First-principles data

1. NiPdLaGe2 (space group P4/nmm), (100) slab, 8.4-Å-thick slab: optB88-vdW (remark: doubtful: it includes the strain energy of another functional's geometry) specific surface energy 1.33 J/m²
2. NiRu2Y3 (space group P4/mmm), (110) slab, 9.5-Å-thick slab: DFT-HSE06 (remark: doubtful: it includes the strain energy of another functional's geometry) specific surface energy 1.66 J/m²
3. Mo2WSe6, neutral molybdenum monovacancy (VMo) (site 1 of 2) in a sheet, 27-atom supercell, elemental reference states: PET-OMat-S (machine-learned potential) E_f 4.70 eV
4. Cu5Ag (space group Cmmm), (010) slab, 10.9-Å-thick slab: BEEF-vdW (remark: doubtful: it includes the strain energy of another functional's geometry) specific surface energy 1.40 J/m²
5. Au3Zr2Mg (space group P4/mmm): DFT-r2SCAN a 3.146 Å, lattice parameter c 11.43 Å, ρ_calc 11.70 g/cm3, mean nearest-neighbour (NN) spacing 2.905 Å, min. internuclear distance 2.834 Å
6. Pd2BaGeAs (space group I4/mmm), (100) slab, 8.8-Å-thick slab: DFT-HSE06 workfunction 3.54 eV
7. Ga4BP5 (space group R3m), (11-20) slab, 7.4-Å-thick slab: DFT (LDA) electron affinity χ 4.46 eV
8. PtRuP (space group F-43m), (110) slab, 3.9-Å-thick slab: DFT-PBEsol density of states within about 0.2 eV of the Fermi energy 1.329 states/eV per atom
9. Sn3Ge8Si (space group P3m1), As substituting for Si, 1 in 4: DFT-PBEsol (remark: doubtful: the moment doesn't fit the electron count, so bands are partly filled on this k-mesh) net spin magnetisation per cell 0.761 μB, largest local spin magnetic moment μ_spin 0.059 μB
10. Rh3Si (space group I4/mcm), (101) slab, 10.8-Å-thick slab: MS1 density of states within about 0.2 eV of the Fermi energy 0.835 states/eV per atom
11. zircon lutetium vanadate, sodium on the lutetium site (Na(Lu)), 1 in every 6 substituted: DFT-PBEsol net spin magnetisation per cell 2 μB, largest local spin magnetic moment μ_spin 0.140 μB
12. Pt3Mg5 (space group I4/mcm), (101) slab, 7.0-Å-thick slab: DFT-r2SCAN mean nearest-neighbour (NN) spacing 2.619 Å, height difference between the highest and lowest nuclei in the film 6.188 Å, min. internuclear distance 2.559 Å
13. Al2BaS2Se2 (space group Cccm), phosphorus on the sulfur site (PS), 1 in every 8 substituted: DFT-HSE06 theoretical maximum bandgap in the neighbourhood of the Fermi energy 2.205 eV, theoretical gap between the highest occupied and lowest unoccupied levels 1.330 eV, net spin magnetisation per cell 1 μB, largest local spin magnetic moment μ_spin 0.433 μB
14. HfBa2O4 (space group I4/mmm), (001) slab, 13.3-Å-thick slab: revTPSS E_vac − E_VBM 3.71 eV
15. Zn2CuAu (space group Pmmn): DFT (LDA) density of states within about 0.2 eV of the Fermi energy 0.279 states/eV per atom
16. VNbGe2Sb2 (space group P4mm), neutral niobium monovacancy (v(Nb)), simulation box of 24 atoms: rev-vdW-DF2 density of states within about 0.4 eV of the Fermi energy 0.403 states/eV per atom
17. TiTaSi (space group P4/mbm): DFT-r2SCAN formation energy per atom -0.70 eV atom⁻¹
18. VZrS2Se2 (space group P-3m1), phosphorus on the sulfur site (P(S)), 1 in every 8 substituted: r²SCAN+D3(BJ) (remark: doubtful: the cells may differ in a second way, such as a distortion that only some of them made, so their differences needn't come from the stated change) density of states within about 0.4 eV of the Fermi energy 0.392 states/eV per atom, spin polarization near the Fermi level 38.46 %, net spin magnetisation per cell 4.114 μB, largest local spin magnetic moment μ_spin 1.435 μB
19. Hg3STe2 (space group Imm2), (010) slab, 6.7-Å-thick slab: r²SCAN+rVV10 electron affinity χ 4.25 eV
20. Al2GaBP4 (space group P3m1), (11-20) slab, 9.2-Å-thick slab: HSE03 electron affinity χ 3.81 eV
21. W5Nb2 (space group R-3m): SevenNet-0 (machine-learned potential) bulk modulus K 278 GPa
22. CoPtNi2 (space group I-4m2), (100) surface, 9.0 Å film: DFT-HSE06 (remark: doubtful: the run may have ended in a false, metastable or unconverged electronic or spin state) magnetic moment 1.12 μB per atom
23. PtTa2 (space group I4/mcm): EAM (force field) bulk modulus K 195 GPa
24. NiCr4V5 (space group P4/mmm), (101) slab, 11.3-Å-thick slab: PET-OMat-S (machine-learned potential) specific surface energy 2.92 J/m²
25. Zn4VTi (space group P4/mmm), (110) slab, 3.8-Å-thick slab: DFT-HSE06 (remark: doubtful) workfunction 3.95 eV
26. InY3Mg2 (space group P-3m1), (11-20) slab, 10.6-Å-thick slab: DFT-HSE06 density of states within about 0.2 eV of the Fermi energy 0.878 states/eV per atom
27. CaRuNiSi2 (space group I-4m2), (100) surface, 5.9 Å film: DFT-r2SCAN density of states within about 0.2 eV of the Fermi energy 0.595 states/eV per atom
28. VSrNaF6 (space group P312): DFT-r2SCAN theoretical maximum bandgap in the neighbourhood of the Fermi energy 4.059 eV, theoretical gap between the highest occupied and lowest unoccupied levels 1.149 eV
29. vanadium(IV) selenide, arsenic on the selenium site (As(Se)) in a sheet, 1 in every 24 substituted: DFT-r2SCAN net spin magnetisation per cell 13 μB, largest local spin magnetic moment μ_spin 1.170 μB
30. SnVSe4 (space group C2/m), 2D form, 1L nanosheet: PBEsol+DMFT theoretical VBM–CBM gap 0.00 eV
31. ordered Nb2W2.5Mo0.5 (space group P4/mmm): LDA (VWN) density of states within about 0.4 eV of the Fermi energy 0.577 states/eV per atom
32. LaBa5O6 (space group C2/m), neutral barium monovacancy (VBa) (site 3 of 3), simulation box of 36 atoms: vdW-DF-cx density of states within about 0.4 eV of the Fermi energy 0.111 states/eV per atom